Simulation summary

According to one-shot HSE06 on r2SCAN+rVV10 orbitals and geometries, a vacuum-separated HfO₂ (001) slab containing 6 cation planes and constructed from the non-centrosymmetric orthorhombic structure (space group Pca2_1) (polar axis [001], 1 HCl added to each side of the 26 Å² surface cell, positive and negative refer to the as-cut polarization) (remark: not checked against measurements; the film left that phase as it relaxed, and what it became depends on the search; sensitive to the arrangement of H; the k-mesh can miss a band edge) has an ionisation potential at the positive polar surface of 8.63 eV, an ionization potential of the negatively polarized surface of 8.06 eV, an electron affinity of the positive polar surface of 3.26 eV, an E_ea (negatively polarised face) of 2.68 eV and a calculated band gap E_g (counting any surface states) of 5.38 eV.
At the one-shot HSE06 on r2SCAN+rVV10 orbitals and geometries level, a vacuum-separated Hf₀.₅Zr₀.₅O₂ (011) slab containing 8 cation planes and constructed from the non-centrosymmetric orthorhombic structure (space group Pca2_1) (P along c, Hf and Zr ordered on alternate planes, F substituted for 3 O per 37 Å² on each face, 2 F per O removed) (remark: this method missed its lab check; the k-mesh can miss a band edge) shows an ionization energy from the bulk VBM at the positive polar surface of 9.68 eV and an E_vac − E_VBM(bulk) at the negative polar surface of 10.89 eV.
At the HSE06 on r2SCAN+rVV10 geometries level, a vacuum-separated ZrO₂ (001) slab containing 6 cation planes and constructed from the non-centrosymmetric orthorhombic structure (space group Pca2_1) (P_s along c, 1×2 surface mesh, O²⁻ added to and removed from the positive and negative faces respectively, 1 each per 53 Å² cell) (remark: this method missed its lab check; the k-mesh can miss a band edge) shows an ionization energy from the bulk VBM at the positive polar surface of 8.16 eV and an E_vac − E_VBM(bulk) at the negative polar surface of 8.74 eV.